Calculated properties

LAK on r²SCAN geometries run on InGaZnO4 (amorphous, low density, 5.24 g/cm³), Ga atom (bonded to 4 O at 1.81 to 1.87 Å), no defects, quench #8 (remark: such values missed their lab check; a learned potential made the glass) finished: ⁷¹Ga quadrupole coupling C_Q (eQV_zz/h) = 16.5 MHz